Calculated properties

We ran HSE06+D3 on ZrMoWO<sub>8</sub> [No. 156] (remark: doubtful: the cell and its end members may not have kept one structure) and found that its energy of mixing from ZrMo2O8 and ZrW2O8 in the P-3m1 structure is -1.493 meV/atom.